Computed values

We ran r2SCAN on the arsenic-silicon pair (As(Ge)–Si(Ge)) in argutite (GeO2) (ground-state structure at each charge state q) (remark: its two charges lie on unlike sites or axes; one charge would lose its carrier to a band; not checked against measurements) and found that its E(+/-) - E_VBM is 2.56 eV, its pressure derivative of the (+1/-1) level position above the valence-band maximum is 35 meV/GPa and its pressure coefficient of the energy separation from the (+1/-1) level up to the CBM is 16 meV/GPa.
We ran r²SCAN with HSE06 band edges on germanium at the selenium position in ZnSe (remark: a charge may not be stable; an unsure finite-size correction; may be too deep; the host's gap may be too narrow) and found that its E(4+/2+) - E_VBM is 0.15 eV and its E_CBM - E(4+/2+) is 2.27 eV.
When platinum at an interstitial site in ZrHfO4 (space group P-1, triclinic) (atomically ordered alloy) is calculated with r²SCAN with HSE06 band edges (remark: a lower state may be missing; spin-orbit coupling matters here, and is left out; less sure for a partly filled d or f shell; the host's gap may be too narrow), the E(2+/0) - E_VBM is 3.27 eV, the E_CBM - E(2+/0) is 2.11 eV, the E(0/2-) - E_VBM is 4.18 eV and the E_CBM - E(0/2-) is 1.19 eV.
We ran DD-r²SCAN on the aluminum-aluminum pair (Al(Si)–Al(Si)) in 3C-SiC (space group F-43m, cubic) (ground-state structure at each charge state q) (remark: the pair may not be bound; not checked against measurements) and found that its E(-/2-) - E_VBM is 1.04 eV, its pressure derivative of the (-1/-2) level position above the valence-band maximum is 3 meV/GPa and its pressure coefficient of the energy separation from the (-1/-2) level up to the CBM is -5 meV/GPa.